TiMnRhGe (F-43m), (110) slab, 8.4 Å film / HSE06 hybrid DFT (remark: doubtful) / calculated band gap 0.00 eV
Ag2RuBr6, sheet / WC / largest spin moment on one atom 1.015 μB
Ga4NAs2Sb (I-42m), O substituting for N, 1 in 4 / HSE06 hybrid DFT / calculated widest gap near the Fermi level 0.634 eV / calculated gap between filled and empty levels 0.000 eV
PdNi2InSb (P3m1), (11-20) slab, 4.2 Å film / DFT (PBEsol) / work function 4.49 eV
Hf2TiIrO8, (010) film, about 10 Å thick ({110} on the underlying tetragonal axes) / HSE06 hybrid DFT / work function 5.93 eV
Pt3SnSeS7 (Cm), Pt-site Au (Au_Pt) (site 3 of 3), 8.33% Au / r2SCAN meta-GGA / net spin moment of the cell 1 μB / largest spin moment on one atom 0.223 μB
BaHfSe3 (Cmcm) / r2SCAN meta-GGA / calculated widest gap near the Fermi level 0.646 eV / calculated gap between filled and empty levels 0.646 eV
YZrN2 (P4/mmm) / WC (remark: doubtful: it includes the strain energy of another functional's geometry) / formation energy -2.11 eV/atom